1. tetragonal SrPbRu2O6 (I-42m): GGA-PBE V/N 12.5 Å³ per atom
2. orthorhombic ordered Ta0.5Nb0.5C (Pmma): GGA-PBE mean density of states in a window of roughly ±0.2 eV centred on EF 0.431 states/eV per atom
3. CdCl2, nanosheet: SCAN (remark: without LO-TO splitting) highest optical phonon frequency at Γ 214 cm⁻¹
4. PbSi5C3Ge3 (Pm): GGA-PBEsol crystal density 5.152 g/cm3, mean nearest-neighbor separation 2.067 Å, b-axis lattice constant 3.100 Å, average first-shell bond length around the Pb site 2.428 Å